Relaxed structures from a DFT study of these cases:
- Sc in place of one Ti atom 0.4 Å below the Si/Ti-terminated TiSi(210) surface; axes b < c < a
- Sc in place of one Ti atom 0.8 Å below the Si/Ti-terminated TiSi(210) surface; axes b < c < a
- Sc in place of one Ti atom 3.1 Å below the Si/Ti-terminated TiSi(210) surface; axes b < c < a
- Sc in place of one Ti atom 5.1 Å below the Si/Ti-terminated TiSi(210) surface; axes b < c < a

They can include metastable forms, forms that only their symmetry keeps from distorting, and reference structures, such as a clean host or a free molecule. Many lattices were held, and may come from another functional. Learned potentials proposed many of the starting structures, and made any amorphous part.

A slab (1 Sc, 40 Si and 39 Ti atoms), relaxed in rev-vdW-DF2 with the first 24 atoms held:
80
Lattice="10.9641 0 0 -4.5495 8.8918 0 0 0 24" pbc="T T F"
Si 2.249 3.132 5.5
Si 7.063 4.437 5.5
Si -0.026 7.578 5.5
Si 4.788 8.883 5.5
Ti 0.701 1.08 5.642
Ti 4.493 4.382 5.642
Ti -1.574 5.526 5.642
Ti 2.218 8.828 5.642
Ti 3.853 1.25 6.136
Ti 8.75 2.393 6.136
Ti 1.578 5.696 6.136
Ti 6.475 6.839 6.136
Si 6.18 2.338 6.278
Si 0.03 3.644 6.278
Si 3.905 6.785 6.278
Si -2.245 8.089 6.278
Si -0.157 1.901 7.926
Si 4.657 3.206 7.926
Si -2.432 6.347 7.926
Si 2.382 7.652 7.926
Ti 2.087 3.151 8.068
Ti 6.984 4.295 8.068
Ti -0.188 7.597 8.068
Ti 4.709 8.741 8.068
Ti 1.443 0.031 8.575
Ti 6.352 1.152 8.576
Ti -0.831 4.477 8.575
Ti 4.076 5.597 8.575
Si 3.773 1.109 8.7
Si 8.593 2.407 8.697
Si 1.496 5.56 8.697
Si 6.317 6.854 8.698
Si 8.409 0.68 10.366
Si 2.264 1.978 10.361
Si 6.136 5.125 10.363
Si -0.01 6.429 10.367
Ti -0.311 1.923 10.496
Ti 4.586 3.068 10.493
Ti -2.586 6.368 10.493
Ti 2.31 7.516 10.498
Ti 7.755 3.245 10.966
Ti 1.688 4.388 10.97
Ti 5.476 7.689 10.973
Ti -0.592 8.839 10.988
Si -0.879 4.329 11.141
Si 3.925 5.643 11.145
Si -3.158 8.77 11.143
Si 6.199 1.201 11.151
Si -0.132 0.771 12.76
Si 3.761 3.878 12.758
Si -2.409 5.222 12.751
Si 1.467 8.337 12.765
Ti 2.194 1.829 12.939
Ti 8.248 0.715 12.958
Ti 5.974 5.162 12.953
Ti -0.079 6.277 12.96
Ti -0.72 3.164 13.438
Ti 3.069 6.456 13.441
Ti -3.002 7.607 13.447
Ti 5.352 2.008 13.459
Si 7.652 3.158 13.53
Si 1.556 4.366 13.532
Si 5.366 7.602 13.54
Si -0.734 8.82 13.601
Ti -0.196 0.63 15.265
Ti 3.64 3.955 15.263
Ti -2.448 5.076 15.253
Ti 1.363 8.357 15.275
Si 1.31 2.76 15.381
Si 6.231 3.929 15.425
Si -0.937 7.145 15.432
Si 3.933 8.368 15.442
Ti 7.938 1.92 15.672
Ti 0.701 5.278 15.689
Ti 5.597 6.336 15.671
Sc 2.972 0.838 15.978
Si 5.374 1.869 16.14
Si -0.893 3.2 16.12
Si 2.989 6.292 16.121
Si -3.216 7.558 16.112

A slab (1 Sc, 40 Si and 39 Ti atoms), relaxed in rev-vdW-DF2 with the first 24 atoms held:
80
Lattice="10.9641 0 0 -4.5495 8.8918 0 0 0 24" pbc="T T F"
Si 2.249 3.132 5.5
Si 7.063 4.437 5.5
Si -0.026 7.578 5.5
Si 4.788 8.883 5.5
Ti 0.701 1.08 5.642
Ti 4.493 4.382 5.642
Ti -1.574 5.526 5.642
Ti 2.218 8.828 5.642
Ti 3.853 1.25 6.136
Ti 8.75 2.393 6.136
Ti 1.578 5.696 6.136
Ti 6.475 6.839 6.136
Si 6.18 2.338 6.278
Si 0.03 3.644 6.278
Si 3.905 6.785 6.278
Si -2.245 8.089 6.278
Si -0.157 1.901 7.926
Si 4.657 3.206 7.926
Si -2.432 6.347 7.926
Si 2.382 7.652 7.926
Ti 2.087 3.151 8.068
Ti 6.984 4.295 8.068
Ti -0.188 7.597 8.068
Ti 4.709 8.741 8.068
Ti 1.444 0.031 8.577
Ti 6.354 1.152 8.574
Ti -0.83 4.478 8.576
Ti 4.08 5.599 8.579
Si 3.772 1.115 8.696
Si 8.594 2.408 8.7
Si 1.498 5.558 8.697
Si 6.318 6.853 8.701
Si 8.41 0.678 10.362
Si 2.264 1.978 10.365
Si 6.134 5.124 10.371
Si -0.01 6.424 10.363
Ti -0.312 1.919 10.497
Ti 4.582 3.069 10.493
Ti -2.587 6.365 10.493
Ti 2.314 7.51 10.493
Ti 7.753 3.241 10.978
Ti 1.683 4.39 10.972
Ti 5.473 7.684 10.977
Ti -0.592 8.838 10.97
Si 6.198 1.199 11.14
Si -0.883 4.325 11.141
Si -3.161 8.77 11.142
Si 3.924 5.637 11.155
Si 1.48 8.332 12.746
Si -0.135 0.768 12.756
Si 3.757 3.885 12.781
Si -2.404 5.222 12.755
Ti -0.075 6.274 12.949
Ti 8.246 0.723 12.954
Ti 2.201 1.819 12.951
Ti 5.975 5.163 12.978
Ti 5.372 1.998 13.445
Ti -0.721 3.159 13.443
Ti -2.995 7.61 13.444
Si 7.657 3.166 13.548
Si 1.545 4.36 13.546
Ti 3.064 6.465 13.454
Si 5.371 7.6 13.545
Si -0.72 8.805 13.538
Ti 1.36 8.382 15.247
Ti -0.19 0.631 15.262
Ti -2.411 5.101 15.262
Si 1.292 2.709 15.422
Sc 3.638 3.942 15.439
Si -0.92 7.197 15.43
Si 3.935 8.394 15.426
Si 6.287 3.939 15.469
Ti 2.988 0.834 15.696
Ti 7.926 1.922 15.698
Ti 0.689 5.295 15.694
Ti 5.65 6.399 15.71
Si 5.334 1.815 16.138
Si -0.9 3.202 16.126
Si -3.156 7.655 16.116
Si 2.966 6.4 16.169

A slab (1 Sc, 40 Si and 39 Ti atoms), relaxed in rev-vdW-DF2 with the first 24 atoms held:
80
Lattice="10.9641 0 0 -4.5495 8.8918 0 0 0 24" pbc="T T F"
Si 2.249 3.132 5.5
Si 7.063 4.437 5.5
Si -0.026 7.578 5.5
Si 4.788 8.883 5.5
Ti 0.701 1.08 5.642
Ti 4.493 4.382 5.642
Ti -1.574 5.526 5.642
Ti 2.218 8.828 5.642
Ti 3.853 1.25 6.136
Ti 8.75 2.393 6.136
Ti 1.578 5.696 6.136
Ti 6.475 6.839 6.136
Si 6.18 2.338 6.278
Si 0.03 3.644 6.278
Si 3.905 6.785 6.278
Si -2.245 8.089 6.278
Si -0.157 1.901 7.926
Si 4.657 3.206 7.926
Si -2.432 6.347 7.926
Si 2.382 7.652 7.926
Ti 2.087 3.151 8.068
Ti 6.984 4.295 8.068
Ti -0.188 7.597 8.068
Ti 4.709 8.741 8.068
Ti 1.443 0.032 8.583
Ti 6.35 1.153 8.565
Ti -0.829 4.477 8.581
Ti 4.082 5.6 8.582
Si 3.77 1.114 8.696
Si 8.593 2.413 8.699
Si 1.5 5.56 8.699
Si 6.321 6.855 8.707
Si 8.406 0.679 10.334
Si 2.268 1.98 10.368
Si 6.14 5.126 10.375
Si -0.01 6.419 10.368
Ti -0.31 1.911 10.503
Ti 4.583 3.074 10.491
Ti -2.581 6.364 10.502
Ti 2.308 7.51 10.488
Ti 7.75 3.245 10.988
Ti 1.696 4.395 10.98
Ti 5.492 7.695 10.991
Ti -0.592 8.834 10.969
Si 6.189 1.2 11.135
Si -3.143 8.77 11.15
Si -0.878 4.318 11.151
Si 3.932 5.657 11.156
Si 1.458 8.308 12.748
Si -0.073 0.779 12.783
Si 3.781 3.897 12.765
Si -2.395 5.229 12.772
Sc 8.26 0.725 12.991
Ti 2.24 1.836 12.962
Ti 5.995 5.173 12.976
Ti -0.072 6.261 12.965
Ti 5.362 2.017 13.454
Ti -0.694 3.18 13.467
Ti 3.095 6.457 13.468
Ti -2.963 7.61 13.458
Si -0.706 8.802 13.55
Si 7.655 3.209 13.598
Si 1.578 4.358 13.551
Si 5.421 7.593 13.58
Ti -0.148 0.662 15.298
Ti 3.645 3.942 15.277
Ti -2.437 5.113 15.291
Ti 1.376 8.387 15.267
Si 1.365 2.75 15.455
Si 6.224 3.956 15.483
Si -0.912 7.194 15.454
Si 3.967 8.387 15.519
Ti 3.005 0.853 15.698
Ti 0.729 5.299 15.699
Ti 5.657 6.382 15.739
Ti 7.922 1.96 15.765
Si 5.298 1.86 16.129
Si -0.87 3.224 16.137
Si 3.021 6.302 16.139
Si -3.144 7.663 16.131

A slab (1 Sc, 40 Si and 39 Ti atoms), relaxed in rev-vdW-DF2 with the first 24 atoms held:
80
Lattice="10.9641 0 0 -4.5495 8.8918 0 0 0 24" pbc="T T F"
Si 2.249 3.132 5.5
Si 7.063 4.437 5.5
Si -0.026 7.578 5.5
Si 4.788 8.883 5.5
Ti 0.701 1.08 5.642
Ti 4.493 4.382 5.642
Ti -1.574 5.526 5.642
Ti 2.218 8.828 5.642
Ti 3.853 1.25 6.136
Ti 8.75 2.393 6.136
Ti 1.578 5.696 6.136
Ti 6.475 6.839 6.136
Si 6.18 2.338 6.278
Si 0.03 3.644 6.278
Si 3.905 6.785 6.278
Si -2.245 8.089 6.278
Si -0.157 1.901 7.926
Si 4.657 3.206 7.926
Si -2.432 6.347 7.926
Si 2.382 7.652 7.926
Ti 2.087 3.151 8.068
Ti 6.984 4.295 8.068
Ti -0.188 7.597 8.068
Ti 4.709 8.741 8.068
Ti 1.447 0.031 8.591
Ti 6.351 1.161 8.58
Ti -0.828 4.481 8.581
Ti 4.075 5.591 8.571
Si 3.774 1.115 8.701
Si 8.594 2.422 8.698
Si 1.497 5.561 8.703
Si 6.324 6.84 8.678
Si 8.378 0.727 10.359
Si 2.27 1.986 10.373
Si 6.136 5.109 10.367
Si -0.011 6.429 10.371
Ti -0.308 1.937 10.512
Ti 4.582 3.064 10.497
Ti -2.582 6.375 10.497
Ti 2.296 7.522 10.496
Ti 7.751 3.254 10.982
Ti 1.67 4.384 10.985
Sc 5.471 7.705 10.998
Ti -0.566 8.849 10.981
Si 3.9 5.619 11.145
Si 6.197 1.214 11.16
Si -0.891 4.336 11.154
Si -3.114 8.8 11.176
Si -0.112 0.805 12.801
Si 3.766 3.889 12.77
Si -2.407 5.243 12.769
Si 1.504 8.338 12.773
Ti 8.264 0.742 12.984
Ti 2.223 1.844 12.983
Ti 5.975 5.178 12.978
Ti -0.063 6.281 12.967
Ti 5.364 2.02 13.461
Ti -0.711 3.19 13.465
Ti 3.1 6.464 13.465
Ti -2.976 7.627 13.476
Si 7.658 3.181 13.558
Si 1.568 4.368 13.56
Si 5.391 7.631 13.628
Si -0.7 8.811 13.557
Ti -0.163 0.675 15.318
Ti 3.64 3.951 15.281
Ti -2.441 5.112 15.281
Ti 1.366 8.391 15.284
Si 1.357 2.762 15.468
Si 6.222 3.951 15.454
Si -0.922 7.201 15.457
Si 3.948 8.401 15.489
Ti 2.992 0.858 15.702
Ti 7.919 1.947 15.709
Ti 0.718 5.309 15.71
Ti 5.642 6.381 15.76
Si 5.291 1.867 16.129
Si -0.883 3.229 16.136
Si 3.013 6.312 16.143
Si -3.156 7.668 16.146
